Simulation summary

compound  case  theory  remark  result
alpha-cristobalite SiO₂ (101) surface carrying 4.9 × 10¹⁴ single silanols/cm²  band of the bend of CH bonded to two C and Ru (mixed with the C-C stretch of CH bonded to two C and Ru; umbrella of CH3 bonded to C; the highest in wavenumber of 5 such; 2 modes per cell) at the reacting site after the step O-H* + Ru(EtCp)(dmpd) → O-Ru(EtCp)* + Hdmpd (dmpd = 2,4-dimethylpentadienyl), cell area 1.6 nm²  r2SCAN+rVV10  not checked against measurements; the product may have lower forms  infrared intensity per cell for polarization perpendicular to the surface 2.2 km/mol
β-Si3N4(0001) with 6.0 NH2 and 6.0 NH per nm²  band of the symmetric N-H stretch of hydrogen-bonded NH2 bonded to Si (the lower in wavenumber of 2 such; 2 modes per cell) at the reacting site after the step N-MoF5* + N2H4 → N-MoF4(NHNH2)* + HF (earlier: MoF6 binds at N-H and loses F as HF; one surface proton had also moved), 1.5 nm² cell  rev-vdW-DF2  not checked against measurements; the product may have lower forms  infrared intensity per cell for polarization perpendicular to the surface 16 km/mol
otherwise H-terminated Ge(110)  band of the Si-H stretch of SiH2 bonded to C and Ge (2 modes per cell) at the reacting site after the step SiH3CH3(g) → SiH2CH3* + H* (at two bonded surface atoms (bare Ge and bare Ge)), cell area 1.4 nm²  PBEsol  not checked against measurements; the product may have lower forms  infrared intensity per cell for polarization perpendicular to the surface 3.0 km/mol
otherwise H-terminated Si(110)  band of the twist of SiH2 bonded to two Si (mixed with the rock of SiH3 bonded to Si; one mode per cell) at the reacting site after the step Si2H6(g) → Si2H5* + H* (at two bonded surface atoms (bare Si and bare Si)), cell area 1.3 nm²  r2SCAN+rVV10  not checked against measurements; this method's intensities are noisy on Si and Ge, and weak ones by twofold or more; the product may have lower forms  infrared intensity per cell for polarization perpendicular to the surface 5.1 km/mol
hydroxylated α-Al₂O₃(0001) slab bearing 15.3 bridging OH per square nanometer of surface  band of the bend of OH bonded to two Al and Mo (the 3rd highest in wavenumber of 4 such; one mode per cell) at the reacting site after the step O-H* + MoOCl4 → O-MoOCl3* + HCl, cell area 1.4 nm²  r2SCAN+rVV10  not checked against measurements; the product may have lower forms  infrared intensity per cell for polarization perpendicular to the surface 2.8 km/mol
H-terminated Si₀.₅Ge₀.₅(100)-(2×1) (one H per dimer atom)  band of the rock of CH3 bonded to Si (the highest in wavenumber of 3 such; 3 modes per cell) at the reacting site after the step Si-H* + SiMe3(NMe2) → Si-SiMe3* + HNMe2, cell area 1.2 nm²  PBEsol  not checked against measurements; one random arrangement of the alloy; the product may have lower forms  infrared intensity per cell for polarization perpendicular to the surface 73 km/mol
(1̄11) facet of monoclinic HfO₂ hydroxylated to 2.3 terminal and 2.3 bridging OH sites per nm²  band of the Zn-C stretch of CH2 bonded to C and Zn (one mode per cell) at the reacting site after the step O-H* + ZnEt2 → O-ZnEt* + C2H6, cell area 1.3 nm²  rev-vdW-DF2  not checked against measurements; the product may have lower forms  infrared intensity per cell for polarization perpendicular to the surface 2.1 km/mol
4H-SiC(0001) surface with each topmost Si atom terminated by one H  band of the bend of SiH bonded to three C (10 modes per cell) at the reacting site before the step Si-H* + HfCl4 → Si-HfCl3* + HCl, cell area 1.0 nm²  PBEsol  not checked against measurements; rough, from few k-points  sum of the two in-plane components of the infrared intensity per cell 3300 km/mol
clean Si0.25Ge0.75(001)-2×1  band of the antisymmetric Si-H stretch of SiH3 bonded to Si (one mode per cell) at the reacting site after the step SiH4(g) → SiH3* + H* (at the two atoms of one dimer (bare Si and bare Si)), cell area 2.5 nm²  PBEsol  not checked against measurements; the product may have lower forms  infrared intensity per cell for polarization perpendicular to the surface 0.8 km/mol
bare AlN(10-10)  band of the antisymmetric deformation of CH3 bonded to N (the higher in wavenumber of 2 such; 2 modes per cell) at the reacting site after the step SiMe3(NMe2) → SiMe3* + NMe2*, cell area 0.9 nm²  rev-vdW-DF2  not checked against measurements; the product may have lower forms  infrared intensity per cell for polarization perpendicular to the surface 2.9 km/mol
adsorbate-free Cu(111)  band of the twist of CH2 bonded to C and S (mixed with the rock of CH3 bonded to C; the lower in wavenumber of 2 such; one mode per cell) at the reacting site after the step EtSH → SEt* + H* (EtSH dissociates at a bond to H), cell area 0.9 nm²  PBEsol  not checked against measurements; the product may have lower forms  infrared intensity per cell for polarization perpendicular to the surface 0.4 km/mol
hydroxylated (1̄11)-oriented monoclinic ZrO₂ surface with 4.5 × 10¹⁴ bridging OH/cm²  band of the skeletal bend at Zr bonded to seven O (mixed with the skeletal bend at Mo bonded to Cl and four O; 3 modes per cell) at the reacting site after the step O-H* + MoO2Cl2 → O-MoO2Cl* + HCl, cell area 1.3 nm²  PBEsol  not checked against measurements; the product may have lower forms; less sure, as it couples to atoms that were held; rough, from few k-points  sum of the two in-plane components of the infrared intensity per cell 310 km/mol